Simulation summary

According to DFT-r2SCAN, a (001)-oriented surface of Co3Cu2Si [P2_1/m] (remark: on (001), next to Cu) has a kinetic barrier to dissociative adsorption of H2O gas with the r2SCAN meta-GGA of 0.73 eV, a r2SCAN activation energy for dissociation of adsorbed H2O of 1.13 eV, a TS energy for H2O bond scission calculated with the r2SCAN meta-GGA of 0.73 eV and a H2O dissociated-state energy with the fragments next to each other (r2SCAN meta-GGA) of -0.66 eV.

According to DFT-r2SCAN, a (100)-oriented surface of SrLa2Sb5Se4S8 [P1] (remark: on the S side of (100), with the saddle 0.09 eV below the gas) has a kinetic barrier to dissociative adsorption of H2O gas with the r2SCAN meta-GGA of 0.00 eV.